Simulation summary

regular Si-O bond near the Al2O3/Si(001) interface, 0.0 Å into the Si from interface 1, the upper (001) face of Si against Al2O3, total charge 0, reaction: Si-O + HF → Si-F + H-O; HSE06 (remark: one path at one site in one model; not checked against measurements); ETS − EIS 2.37 eV; barrier height for the reverse reaction 1.00 eV; reaction energy, ΔE 1.37 eV
Si dangling-bond defect of the Si_2O≡Si type near the interface of HfO2 on Si(001), 0.4 Å into the Si from interface 1, the upper (001) face of Si against HfO2, total charge 0, reaction: Si• + HCl → Si-Cl + H; r2SCAN+rVV10 (remark: one path at one site in one model; the released atom ends up bonded, not free; the start was held apart, and is no minimum; a doubtful saddle; no saddle lies above both ends; the climb out of an intermediate well exceeds this barrier; more than one step, with one saddle converged; not checked against measurements); ETS − EIS 0.00 eV
a Si dangling bond (backed by two Ge and one O) near the interface of HfO2/SiO2 on Si0.75Ge0.25(001) strained to Si, 0.4 Å into the Si0.75Ge0.25 from interface 4, the lower (001) face of Si0.75Ge0.25 against SiO2, total charge +1, reaction: Si-H → H in one of that atom's back bonds; r2SCAN (remark: one path at one site in one model; a carrier stays in the bands, so the reacting atoms have another charge; the same calculation in HSE06 missed its lab check); ETS − EIS 1.90 eV; barrier height for the reverse reaction 0.11 eV; reaction energy, ΔE 1.79 eV
N vacancy near the interface of a SiO2 layer on the polar faces of GaN, 5.9 Å into the GaN from interface 2, the N face, (000-1), of GaN against SiO2, total charge +1, reaction: the N vacancy + H2 → 2 H on its cations; HISS (remark: one path at one site in one model; the H2 is bound to the site; not checked against measurements); ETS − EIS 0.15 eV; barrier height for the reverse reaction 2.20 eV; reaction energy, ΔE -2.06 eV
•O=Al2 center near the interface of a-Al2O3 with single-layer WSe2, 1.3 Å into the amorphous Al2O3 from interface 1, total charge 0, reaction: O-H → bare O + H on a nearby anion; RPBE (remark: one path at one site in one model; may include a change elsewhere in the stack; not checked against measurements); ETS − EIS 0.57 eV; barrier height for the reverse reaction 0.45 eV; reaction energy, ΔE 0.12 eV
near-interface Ge dangling bond backed by three Ge, GeO2 on Ge(001), 0.9 Å into the Ge from interface 1, total charge 0, reaction: Ge-H + NH3 → Ge-NH2 + H2; HISS (remark: one path at one site in one model; a route with other bond changes is lower; an end point may not be fully relaxed; not checked against measurements); ETS − EIS 2.03 eV; barrier height for the reverse reaction 1.83 eV
an O vacancy near the interface of SiO2 on Si(110), 0.1 Å into the Si from interface 1, total charge 0, reaction: Si-Si + H2 → Si-H + H-Si; r2SCAN (remark: one path at one site in one model; not checked against measurements); ETS − EIS 2.19 eV; barrier height for the reverse reaction 2.40 eV; reaction energy, ΔE -0.21 eV
oxygen vacancy (V_O) close to the interface between amorphous La2O3 and amorphous SiO2, 6.1 Å into the amorphous La2O3 from interface 1, total charge +2, reaction: H in the O vacancy + H on a nearby anion → the vacancy + H2; HSE06 (remark: one path at one site in one model; not checked against measurements); ETS − EIS 1.20 eV
N dangling bond (backed by two Ga and one Al) near the interface of SiO2 on the polar faces of Al0.25Ga0.75N, 0.8 Å into the Al0.25Ga0.75N from interface 2, the N face, (000-1), of Al0.25Ga0.75N against SiO2, total charge 0, reaction: N-H + H′2 → N-H′ + HH′; HSE06 (remark: one path at one site in one model; not checked against measurements); ETS − EIS 2.23 eV; barrier height for the reverse reaction 2.23 eV; reaction energy, ΔE 0.00 eV
O vacancy near the SiO2/4H-SiC interface on the polar basal-plane faces, 3.1 Å into the amorphous SiO2 from interface 1, the Si face, (0001), of 4H-SiC against SiO2, total charge 0, reaction: Si-Si + NH3 → Si-NH2 + H-Si; HISS (remark: one path at one site in one model; the bonds that change differ from those named; an end point may not be fully relaxed; the reactants have a lower arrangement; not checked against measurements); ETS − EIS 1.15 eV
near-interface In-O bond (regular, non-defective) in the Al2O3/In0.5Ga0.5As(001) stack with the cation-terminated substrate, 0.5 Å into the amorphous Al2O3 from interface 1, the upper cation-terminated (001) face of In0.5Ga0.5As against Al2O3, total charge 0, reaction: among the atoms of In-O + HF, a step that breaks In-O and F-H and forms O-H; r2SCAN (remark: one path at one site in one model; a more direct path may be much lower; not checked against measurements); ETS − EIS 0.05 eV; barrier height for the reverse reaction 1.13 eV
N dangling bond bonded to two Si, close to the interface of Si3N4 on polar Al0.25Ga0.75N faces, 4.8 Å into the amorphous Si3N4 from interface 2, the N face, (000-1), of Al0.25Ga0.75N against Si3N4, total charge 0, reaction: N-H + H′2 → N-H′ + HH′; r2SCAN+rVV10 (remark: one path at one site in one model; more than one step, with one saddle converged; HSE06 and r2SCAN have different tops; not checked against measurements); ETS − EIS 1.65 eV; barrier height for the reverse reaction 1.65 eV